{"compound": "Heusler ScCu2Ga", "space_group": "Fm-3m", "method": "r2SCAN meta-GGA", "300 K resistivity of 8-nm-wide square nanowires from r2SCAN, corrected for spin-orbit interaction where applicable [uOhm cm]": 28.5, "τ_Drude (300 K, r2SCAN, SOC-corrected where applicable) [fs]": 10.7, "ρ_ph(77 K) from Ziman's resistivity formula [uOhm cm]": 3.24, "unscreened plasma frequency (r2SCAN, spin-orbit corrected where applicable) [eV]": 5.10, "temperature coefficient of the phonon-limited resistivity at 300 K (r2SCAN, with any spin-orbit correction) [% per K]": 0.355, "resistivity along the most resistive direction divided by that along the least resistive (r²SCAN, any spin-orbit correction included)": 1.00}